BaLaMn2S5 (P4/mmm), neutral S-on-Mn antisite, 36-atom cell, from the pure elements by HSE06 hybrid DFT (remark: not the ground state; doubtful: it includes the strain energy of another functional's geometry) -> energy of formation 4.87 eV
MgIrRhAl (F-43m), neutral iridium antisite on the magnesium site, 32-atom cell, from the pure elements by r2SCAN meta-GGA -> energy of formation 2.05 eV
Zr6TiC7 (R-3m), neutral vacancy on the zirconium sublattice (site 1 of 3), 42-atom cell, from the pure elements by SevenNet-0 (machine-learned potential) -> energy of formation 7.65 eV
Na3Ba3PBi2 (P31m), neutral fluorine in an interstitial position, 27-atom cell, from the pure elements by r²SCAN+rVV10 -> energy of formation -4.36 eV
Nb3Ru (P4/mmm), neutral Ru vacancy, 32-atom cell, Ru-rich by r²SCAN+SOC -> energy of formation 3.61 eV
In3Ga4As7 (P1), neutral vacancy on the gallium sublattice (site 4 of 4), 28-atom cell, from the pure elements by r2SCAN meta-GGA -> energy of formation 3.65 eV
Co4PdSe8 (I-4m2), neutral vacancy on the selenium sublattice (4-fold site), 26-atom cell, from the pure elements by DFT (PBEsol) -> energy of formation 2.34 eV
SrNi2Ge (P63/mmc), neutral germanium antisite on the nickel site, 32-atom cell, from the pure elements by DFT (PBEsol) -> energy of formation 0.14 eV
Sn3Ge12Si (P3m1), neutral vacancy on the tin sublattice (site 3 of 3), 48-atom cell, from the pure elements by vdW-DF3-opt1 (remark: doubtful: it includes the strain energy of another functional's geometry) -> energy of formation 1.56 eV
Hf3Ir2Au3 (P-62m), neutral Hf-on-Ir antisite, 24-atom cell, from the pure elements by r2SCAN meta-GGA (remark: doubtful) -> energy of formation 3.56 eV
SrCa2Pd2 (P4/mbm), neutral vacancy on the strontium sublattice, 30-atom cell, from the pure elements by DFT (PBEsol) -> energy of formation 1.37 eV
Rh2ZnSn4 (R-3m), neutral tin antisite on the zinc site, 28-atom cell, from the pure elements by DFT (PBEsol) -> energy of formation 0.10 eV
In3Al2N3As2 (Cm), neutral N vacancy (site 2 of 3), 30-atom cell, from the pure elements by DFT (PBEsol) -> energy of formation 1.85 eV
Sr3Cr2O8 (C2), neutral vacancy on the strontium sublattice (10-fold site), 26-atom cell, from the pure elements by r²SCAN+rVV10 (remark: doubtful: it includes the strain energy of another functional's geometry) -> energy of formation 5.57 eV
WIr7 (Fm-3m), neutral tungsten antisite on the iridium site (next to 12 Ir), 32-atom cell, W-rich by PET-OMAD-S (machine-learned potential) -> energy of formation -1.33 eV
Zr8ZnN4 (P-1), neutral Zr vacancy (site 1 of 2), 26-atom cell, from the pure elements by r2SCAN meta-GGA -> energy of formation 3.30 eV